Calculated properties

Mg4O(AsO4)2 (P21/c); r²SCAN; magnetic moment: 0.00 μB/atom
Fe4Al3Si (1 1 0) surface (P4/mmm); r²SCAN; surface energy: 1.82 J/m2
Zn4Te3Se (1 0 2) surface (I-42m); r²SCAN (remark: on (102), C next to Zn, H to Te and Zn); barrier to splitting gaseous CH4 in r2SCAN: 1.981 eV; barrier to splitting adsorbed CH4 in r2SCAN: 2.07 eV; transition-state energy for splitting CH4 in r2SCAN: 1.98 eV
Ag4Ir3W(SO4)8 (P-1); r²SCANh; formation energy: -1.16 eV/atom
Sc2O2S (P63/mmc); r²SCAN; bulk modulus: 151 GPa
UMoO5 (Pcca); r²SCAN+U; shear modulus: 69 GPa; Young's modulus: 182 GPa
Sn5Se2I6 (C2/m); G₀W₀@r²SCAN (with r²SCAN's spin-orbit coupling added); computed least direct gap by G0W0 with spin-orbit coupling: 2.10 eV; computed excess of the least direct gap over the band gap by G0W0 with spin-orbit coupling: 0.12 eV
Ni4AlGe3 (Cm); r²SCAN; shear modulus: 72 GPa; Young's modulus: 187 GPa